dicesium uranium hexabromide(111) (Fm-3m), 19.1 Å thick by DFT-r2SCAN (remark: doubtful: the run may have ended in a false, metastable or unconverged electronic or spin state) → ionization energy 4.64 eV
TaNb$_{2}$Co$_{9}$ (R$\bar{3}$m) by DFT-r2SCAN → bulk modulus 264 GPa
Ir$_{3}$RhAl$_{4}$(100) (I4/mmm), 10.6 Å film by DFT-HSE06 → calculated band gap 0.00 eV
Ba$_{2}$LaTaO$_{6}$ (R$\bar{3}$), $\mathrm{Y_{Ba}}$, 1 in 8 by vdW-DF-cx (remark: doubtful: it includes the strain energy of another functional's geometry) → substitution energy 1.34 eV
LaPdZn (Pnma) by PET-MAD-S 1.6 (machine-learned potential) → volume 21.5 Å³/atom
AgInHfS$_{4}$ (Imma), $\mathrm{Ge_{In}}$, 1 in 4 by rev-vdW-DF2 → substitution energy 1.02 eV
V$_{3}$Mo (Fm$\bar{3}$m), $\mathrm{Nb_{Mo}}$, 1 in 8 by DFT-r2SCAN → substitution energy 0.54 eV
Ca$_{2}$Cu$_{2}$PAs (P$\bar{6}$m2) by PET-MAD-S 1.6 (machine-learned potential) → shear modulus (Hill average) 49.23 GPa, Young's modulus (Hill average) 119.4 GPa, elastic constant C11 165.3 GPa, elastic constant C12 43.90 GPa, elastic constant C13 32.20 GPa, elastic constant C33 97.99 GPa
LaIrAuAl$_{5}$ (Imm2), neutral $\mathrm{Au_{Ir}}$, 32-atom cell by DFT-PBEsol → density of states within about 0.4 eV of the Fermi level 0.328 states/eV per atom
Ba$_{2}$VS$_{4}$ (P2$_{1}$/m) by DFT-r2SCAN → lattice constant a 6.841 Å, lattice constant b 6.685 Å, lattice constant c 8.978 Å, density 3.884 g/cm³, mean distance to the nearest neighbour 2.477 Å, β of the conventional cell 109.0 °
Ba$_{3}$SiS$_{3}$O$_{2}$ (Cmm2) by TASK (remark: doubtful) → hole mass (harmonic mean over directions) 0.715 m_e
CsLiTlBi(11$\bar{2}$0) (R3m), 7.3 Å film by DFT-r2SCAN → electron affinity 2.56 eV